Calculated properties

BaCuSb (P6₃/mmc, hexagonal), (101̄0) surface, terminated by Cu (out of CuSb) over Sb (out of CuSb) and 2 Ba; r2SCAN+rVV10; outer atoms move out from slab middle (Cu): -0.46 Å
pyrite-type tin(IV) oxide, (110) surface, terminated by O over Sn₂O₂; r²SCAN; outer atoms move out from slab middle (O): 0.12 Å
Y12Ni6Sn (Im-3), (110) surface, ending in half a plane of Sn over YNi; r²SCAN; outer atoms move out from slab middle (Sn): -0.36 Å
Ta₅Al₃C (P6₃/mcm, hexagonal), (101̄1) surface, terminated by half a layer of TaAl over TaAl and Ta₂C; r²SCAN; outer atoms move out from slab middle (Ta): -0.44 Å; outer atoms move out from slab middle (Al): 0.13 Å
Zn₂Ni₃O₈ (P6₃mc, hexagonal), (101̄0) surface, terminated by half a layer of O over O; r2SCAN+U; outer atoms move out from slab middle (O): -0.09 Å
Li₂Nd₂Ge₃ (Cmcm, orthorhombic), (001) surface, terminated by LiGe over Nd₂Ge; r²SCAN; outer atoms move out from slab middle (Ge): -0.01 Å; outer atoms move out from slab middle (Li): 0.22 Å
Hf₂Pd (I4/mmm, tetragonal), (103) surface, terminated by Hf₂Pd over Hf₂Pd; r²SCAN; outer atoms move out from slab middle (Hf): -0.01 Å; outer atoms move out from slab middle (Pd): -0.22 Å
Ba₂Sb (I4/mmm, tetragonal), (101) surface, terminated by half a layer of Ba over Ba and Sb; r2SCAN+rVV10; outer atoms move out from slab middle (Ba): 1.07 Å
ZnCN2 (I-42d), (310) surface, ending in Zn over N, half a plane of C2N4, C, Zn, N and Zn; r²SCAN; outer atoms move out from slab middle (Zn): -1.09 Å
Lu₆Ge₄O₁₇ (P2/c, monoclinic), (001) surface, terminated by Lu over O and O; r²SCAN; outer atoms move out from slab middle (Lu): -0.39 Å
Sr₃Ru₂O₇ (SRO327) (I4/mmm, tetragonal), (001) surface, terminated by O over Sr; r²SCAN; outer atoms move out from slab middle (O): 0.00 Å
ZnSnSb₂ (zinc tin antimonide) (I4̄2d, tetragonal), (001) surface, terminated by half a layer of Sb over ZnSn; r2SCAN+rVV10; outer atoms move out from slab middle (Sb): 0.12 Å